{"compound": "lanthanum zinc aluminum silicide La3ZnAl3Si2", "space_group": "P-62m, no. 189", "system": "(10-10) slab, 6.2 Å slab", "method": "r2SCAN", "surface formation energy [J/m²]": 1.01}